Simulation summary

- CsOsTeO6 (Imma): r2SCAN a-axis hole mass mh,a 2.6 m_e, hole effective mass along [001] 5.6 m_e, effective mass of holes in the b direction 6.6 m_e
- Pd2Fe (I4/mmm): r2SCAN magnetisation μ0M 1.07 T, degree of spin polarisation at the Fermi energy -59 %
- RhNiCo (Imm2): r2SCAN interband ε2 at 3 eV 15, interband ε2 at 5 eV 5.1
- SnSbSe2Br (P2_1/m), 121Sb Mössbauer spectroscopy: r2SCAN+rVV10 isomeric shift of Sb referred to InSb -6.27 mm/s, signed quadrupole coupling constant (QCC) of Sb 9.89 mm/s, EFG Vzz (Sb) -22.5 ×10²¹ V/m², Sb quadrupolar asymmetry parameter ηQ 0.08
- TlAsO4 (thallic arsenate) (Cmcm): r2SCAN average Bader charge of Tl 1.79 e, average Bader charge of As 2.82 e, average Bader charge of O -1.15 e
- AuAg6Pt2 (C2/m): r2SCAN bulk resistivity times mean free path along the axis where the product is largest 14.5 ×10⁻¹⁶ Ω m²
- Pd7Mg3As4 (C2/m): r2SCAN E_form -0.52 eV/atom
- YAlO3 (yttrium monoaluminate) (R-3c): r2SCAN electron DOS effective mass 3.4 m_e, conduction band effective density of states Nc at room temperature 1.6e+20 cm^-3, CB1–CB2 separation 0.00 eV, valence-band hole effective mass 1.2 m_e, density-of-states mass md* for holes 1.7 m_e, VB effective density of states at room temperature 5.5e+19 cm^-3
- C4H6N6O6 (P-1): r2SCAN+rVV10 CBM effective mass 3.20 m_e
- CeCa2N2 (R-3m): r2SCAN+rVV10 L* (CIELAB colour) 54, a* -3, CIELAB b* -6, chroma (C*ab) 7
- Sr5TlI5 (C2/m): r2SCAN+rVV10 mean atomic volume 42.9 Å³ per atom
- Bi4Sr3 (Cmcm): r2SCAN+rVV10 bulk resistivity times mean free path along the axis where the product is largest 127 ×10⁻¹⁶ Ω m²
- Pb2Cd2CaSr (P3m1): r2SCAN bulk resistivity times mean free path along the axis where the product is largest 252 ×10⁻¹⁶ Ω m²
- Na2NbSe3 (P-1): HSE06 calculated E_gap 1.23 eV
- Rb2LiNdB2O6 (Pbcm): r2SCAN (remark: 4f levels left out) calculated E_gap 5.04 eV
- C13H10BrN3O2 (P-1): r2SCAN+rVV10 shifted to the HSE06 gap long-wavelength refractive index 1.88, ε_inf 3.52, real refractive index (589 nm) 1.96, birefringence Δn at long wavelengths 0.620, birefringence at 589 nm 0.746, constringence 13